Q: What does TASK give for interstitial H near the interface of amorphous SiO2 on amorphous InGaZnO4 (0.3 Å into the amorphous SiO2 from interface 2, bonded to 1 O at charge +1, bonded to 1 In + 1 Zn at charge -1) (remark: one site in one model; one charge is only metastable; the H stays a proton, with its electrons on the stack's own atoms; a charge may be bound only by the small cell; its depth differs with its charge; the same calculation in HSE06 missed its lab check)?
A: The defect level (+1/0) above E_V of a-InGaZnO₄ is 3.15 eV.